Calculated properties

We ran r2SCAN+rVV10 shifted to the HSE06 gap on TiS3 in Cmcm, #63 and found that its long-wavelength refractive index is 3.09, its high-frequency dielectric constant ε_∞ is 9.56, its n(589 nm) is 3.06, its double refraction at long wavelengths is 0.420, its birefringence (λ = 589 nm) is 0.796 and its photon energy at which the direct absorption coefficient reaches 1 μm⁻¹ is 1.62 eV.

We ran r2SCAN shifted to the HSE06 gap on Pb2O3 in Pmn2_1, #31 and found that its theoretical excess of the optical onset over the energy gap is 0.47 eV, its photon energy at which the direct absorption coefficient reaches 10 μm⁻¹ is 2.17 eV, its direct-transition absorption coefficient α(589 nm) is 6.7 per μm and its ideal PCE at 0.5 μm absorber thickness (direct transitions only) is 19.2 %.

When Al3Cu2NiHf2Sc in Amm2, #38 is calculated with r2SCAN meta-GGA, the shortest Cu–Al bond length is 2.48 Å, the shortest Ni–Al bond length is 2.52 Å, the shortest Hf–Ni bond length is 2.65 Å and the shortest Sc–Ni bond length is 2.69 Å.

We ran r2SCAN+rVV10 on C5H6OS in P212121 and found that its C 2p orbital occupancy per atom is 2.8, its occupied C 2p band center relative to the valence band maximum is -4.97 eV, its H 1s orbital occupancy per atom is 0.6, its occupied H 1s band center relative to the valence band maximum is -5.98 eV, its O 2p orbital occupancy per atom is 4.2 and its occupied O 2p band center relative to the valence band maximum is -4.85 eV.